{"formula": "VTa", "sg": "Cmmm", "case": "(001)-oriented surface", "xc": "r2SCAN meta-GGA", "γ_surf [J/m²]": 2.53}
{"formula": "Bi2AsS2", "sg": "P-1", "case": "(100)-oriented surface", "xc": "r2SCAN+D4", "γ_surf [J/m²]": 0.18}